Calculated properties

Calculations on ordered Ba₀.₅Ca₀.₅FCl in R3̄m, rhombohedral (P = 4 GPa) with DFT (PBE) yield a volume of 22.2 Å³ per atom.

Calculations on ZnSiSb2 in P4/mmm (on the lattice of ZnSiBi2) with DFT (PBEsol) (remark: doubtful) yield a mean Fermi velocity of 8.851 10⁵ m/s.

Calculations on H₂PbO₂ in Cm, monoclinic with r²SCAN+rVV10 yield a calculated band gap of 2.69 eV.

Calculations on MgGe₂ZrO₅ in P3m1, trigonal (biaxial ε∥ = +0.75%, (0001) plane) with r²SCAN+rVV10 (remark: without LO-TO splitting) yield a top optical phonon of 720 cm⁻¹.

Calculations on MoReS4 in P-6m2 (at 6 GPa) with vdW-DF-C09 yield a density of states within about 0.2 eV of the Fermi level of 0.464 states/eV per atom.

Calculations on Zr₄Al₃C₆ in P6₃/mmc, hexagonal (-3% [0001] uniaxial strain) with r2SCAN meta-GGA yield a lattice constant a of 3.367 Å, a lattice constant c of 32.05 Å, a density of 5.466 g/cm³, a mean distance to the nearest neighbour of 2.156 Å, a shortest distance from C to its first shell of neighbours of 1.943 Å and a longest distance from C to its first shell of neighbours of 2.386 Å.

With DFT (PBE), we obtain for a two-dimensional crystal of CuAlI₄ (under an in-plane biaxial strain of +0.5%) (remark: without LO-TO splitting) a top optical phonon of 287 cm⁻¹.

With PET-OMat-S (machine-learned potential), we obtain for Hf₄CN₂ in I4̄m2, tetragonal (-2.25% [110] uniaxial strain) a volume of 13.4 Å³ per atom.

Calculations on ordered Sn₀.₂₅Ge₀.₂₅Si₀.₅O₂ in Cmm2, orthorhombic with r2SCAN meta-GGA yield a hole mass (harmonic mean over directions) of 1.400 m_e.

Calculations on Sc₅GaN₆ in C2/m, monoclinic with PET-MAD-S 1.6+D3(BJ) (machine-learned potential) yield an energy of formation of -1.95 eV per atom.

Calculations on ordered Si₀.₅Ge₂.₅N₄ in Pm, monoclinic with PET-OMat-S (machine-learned potential) yield a volume of 12.3 Å³ per atom.

With MACE-MPA-0 (machine-learned potential), we obtain for ordered Hf₀.₂₅Zr₀.₇₅O₂ in C222, orthorhombic (biaxial ε∥ = +0.75%, (001) plane) an energy relative to the unstrained cell of 0.908 meV/atom and a mean in-plane stress, positive in tension of 1.302 GPa.

With PET-OMat-S (machine-learned potential), we obtain for ZnGa2Se4 in Ama2 an energy of formation of -0.63 eV per atom.

Calculations on B1 TaC (-1.5% [001] uniaxial strain) with PET-MAD-S 1.6 (machine-learned potential) yield an energy relative to the unstrained cell of 5.094 meV/atom and a uniaxial stress, positive in tension of -9.951 GPa.

Calculations on InPS₂Te₂ in C2, monoclinic (biaxial ε∥ = -3%, (001) plane) with PBE+D3(BJ) yield a strain normal to the (001) plane of 2.637 %.

Calculations on ordered Hf₀.₄Zr₀.₆O₂ in C2/m, monoclinic with revTPSS (remark: doubtful: it includes the strain energy of another functional's geometry) yield an energy of formation of -3.45 eV per atom.